We ran r2SCAN+D3(BJ) on an atomically thin sheet of 2H-SnS2 (#164) (2 ML) and found that its EA is 5.14 eV. Experimentally, SnS2 (P-3m1) has an electron affinity of 4.24 eV.